According to optB88-vdW on rev-vdW-DF2 geometries, an ordered monolayer of the phosphonic acid C10H6F17O3P (R-PO(OH)2 → RPO3H* + ½ H2, R = 1H,1H,2H,2H-perfluorodecyl) on clean Ru(0001) single-crystal surface (remark: this kind of calculation missed its lab check) has a most stable coverage by energy per molecule (among 2.27, 2.65 and 3.17) of 3.17 molecules/nm².